According to r2SCAN+rVV10, the etch step *Co + *Br → CoBr(g) (the Co is an adatom, and takes Br from the terrace) on Co(0001) with 1.2 Br per nm² on its terrace (0.84 nm² cell) has a cobalt-bromine distance in the transition-state geometry, for the bond that forms of 2.96 Å, a Co-Br interatomic distance at the saddle point, shorter of two bonds the reaction breaks of 2.54 Å, a Co-Br distance at the transition state, a bond that the reaction breaks, longer of two of 2.54 Å and a minimum possible magnitude of the TS imaginary frequency of 37 cm⁻¹.